Simulation summary

PBEsol run on orthorhombic Sn₅PbSiO₈ in No. 44 (remark: doubtful: the cell and its end members may not have kept one structure) finished: ΔE_mix vs. F4̄3m Sn₆SiO₈ and F4̄3m Pb₆SiO₈ = -8.076 meV per atom